Calculations on CdMg2O4Zn(1 1 0) surface (P4mm) (slab thickness = 4.4 Å) with PBEsol yield a surface energy of 0.73 J/m^2.
With LDA, we obtain for IrNiSi2(1 0 0) surface (Pmn2_1) (slab thickness = 5.2 Å) an average DOS within approximately ±0.2 eV of the Fermi level of 0.438 states/eV per atom.